First-principles data

rock-salt MgSe (space group Fm-3m) / PW91 / volume: 21.2 Å^3/atom
SrCaHf2O6 (space group I-42m), on the lattice of SrCaTi2O6 / GGA-PBE / calculated min. direct gap: 4.470 eV
cubic inverse perovskite Ca3GeO / GGA-PBEsol (remark: without LO-TO splitting) / highest optical phonon frequency at Γ: 346 cm⁻¹
TaRu3 (space group Pm-3m) / GGA-PBE / a: 3.897 angstrom / ρ: 13.59 g cm⁻³ / mean nearest-neighbour (NN) spacing: 2.756 angstrom
HfSSe (space group P3m1), -1% biaxial strain in the (0001) plane / MACE-MPA-0+D3(BJ) (machine-learned potential) / lowest zone-center optical phonon frequency (negative if imaginary): 130.3 cm⁻¹
Hf2SSe2Te (space group P3m1) / PBE+D3(BJ) / a: 3.710 angstrom / unit-cell parameter c: 12.34 angstrom / ρ: 7.612 g cm⁻³ / mean nearest-neighbour (NN) spacing: 2.658 angstrom / d_min(Hf–first shell): 2.551 angstrom / first-shell Hf bond distance (max.): 2.875 angstrom
In5AlN6 (space group P31m) / DFT-LDA (remark: doubtful: the gap is so narrow that the bands may be inverted) / electron effective mass: 0.05 m0
LiNiP2O7 (space group C2), (100) plane strained biaxially by +1.6% / r²SCAN / net magnetic moment μ: 0.09 μB per atom